formula & system & functional & remark & binding energy (positive if bound) relative to 2 separate atoms of interstitial H 3.2 Å into the amorphous SiO2 (Fermi level at the CBM of monoclinic HfO2) [eV] \\
\hline
V_O + 2 H near the m-HfO$_{2}$(001)/a-SiO$_{2}$ interface & 0.5 Å inside the m-HfO$_{2}$ layer, measured from interface 2 & HSE06 & one site in one model; includes a wider rearrangement of the stack; not checked against measurements & 1.48 \\